Simulation summary

Ti2AlN (P63/mmc), +1% biaxial strain in the (0001) plane by DFT-PBEsol => strain normal to the (0001) plane -0.614 %
wurtzite AlN (P6_3mc), (0001) biaxial strain, ε = +0.5% by DFT-PBEsol => strain normal to the (0001) plane -0.301 %
zincite (ZnO), (0001) biaxial strain, ε = +2.4% by DFT-PBEsol => strain normal to the (0001) plane -2.600 %
α-Zr2N2S, (0001) biaxial strain, ε = -1% by DFT-PBEsol => strain normal to the (0001) plane 0.797 %
Ga1 Ge1 H1 Sr1 (P3m1), (0001) biaxial strain, ε = +0.5% by DFT-PBEsol => strain normal to the (0001) plane -0.329 %
magnesite (MgCO3) (R-3c), +0.5% biaxial strain in the (0001) plane by DFT-PBEsol => strain normal to the (0001) plane -0.397 %
Be1 Se1 Te1 Zn1 (P3m1), (0001) biaxial strain, ε = -0.75% by DFT-PBEsol => strain normal to the (0001) plane 0.336 %
GaBP2 (P3m1), +3.6% biaxial strain in the (0001) plane by DFT-PBEsol => strain normal to the (0001) plane -0.875 %
TiP-type ZrAs, (0001) biaxial strain, ε = +3.6% by DFT-PBEsol => strain normal to the (0001) plane -3.180 %
rhombohedral Al4C3 (R-3m), (0001) biaxial strain, ε = +0.5% by DFT-PBEsol => strain normal to the (0001) plane -0.147 %
O3-type NaCoO2, (0001) biaxial strain, ε = +1% by DFT-r2SCAN => strain normal to the (0001) plane -0.614 %
wurtzite InN (P6_3mc), (0001) biaxial strain, ε = +2.4% by DFT-PBEsol => strain normal to the (0001) plane -1.983 %
Al1 In1 N2 (R3m), (0001) biaxial strain, ε = -1.5% by DFT-PBEsol => strain normal to the (0001) plane 0.774 %
In1 Na1 Se2 (R-3m), (0001) biaxial strain, ε = -1.2% by DFT-PBEsol => strain normal to the (0001) plane 0.871 %
InAlO3 (R3m), -1.5% biaxial strain in the (0001) plane by DFT-PBEsol => strain normal to the (0001) plane 1.213 %
Pd1 Te2 (P-3m1), (0001) biaxial strain, ε = +0.8% by DFT-PBEsol => strain normal to the (0001) plane -0.910 %
Ca2N (R-3m), +0.75% biaxial strain in the (0001) plane by DFT-PBEsol => strain normal to the (0001) plane -0.165 %
C2 Si1 Ti1 (R3m), (0001) biaxial strain, ε = +0.75% by DFT-PBEsol => strain normal to the (0001) plane -0.408 %
Ca1 Mg2 N2 (P-3m1), (0001) biaxial strain, ε = -1.6% by DFT-PBEsol => strain normal to the (0001) plane 1.067 %
Ge2 S1 Te1 (R3m), (0001) biaxial strain, ε = -0.75% by rev-vdW-DF2 => strain normal to the (0001) plane 0.870 %
Ge1 Mg1 N2 (P3m1), (0001) biaxial strain, ε = -3% by DFT-PBEsol => strain normal to the (0001) plane 1.416 %
hcp Mg, (0001) biaxial strain, ε = -3% by DFT-PBEsol => strain normal to the (0001) plane 3.297 %
Ga1 N2 Sc1 (P3m1), (0001) biaxial strain, ε = +2% by DFT-PBEsol => strain normal to the (0001) plane -2.801 %
B2 P1 Sb1 (R3m), (0001) biaxial strain, ε = +2% by DFT-PBEsol => strain normal to the (0001) plane -0.503 %
delafossite CuGaO2 (R-3m), (0001) biaxial strain, ε = +2.4% by DFT-PBEsol => strain normal to the (0001) plane -1.035 %
2H-SnS2, (0001) biaxial strain, ε = -0.5% by PBE+D3(BJ) (remark: doubtful) => strain normal to the (0001) plane 0.685 %
rhombohedral BaTiO3, (0001) biaxial strain, ε = +0.5% by DFT-r2SCAN => strain normal to the (0001) plane -0.131 %
3R-CuRhO2, (0001) biaxial strain, ε = +1.6% by DFT-r2SCAN => strain normal to the (0001) plane -1.163 %
Al1 Ga2 N3 (P3m1), (0001) biaxial strain, ε = +1% by DFT-PBEsol => strain normal to the (0001) plane -0.412 %
hcp Zn (P6_3/mmc), (0001) biaxial strain, ε = +2.4% by DFT-PBEsol => strain normal to the (0001) plane -2.945 %
B6 P1 (R-3m), (0001) biaxial strain, ε = +2.4% by DFT-PBEsol => strain normal to the (0001) plane -0.874 %
sudburyite (PdSb) (P6_3/mmc), (0001) biaxial strain, ε = +3% by DFT-PBEsol => strain normal to the (0001) plane -2.821 %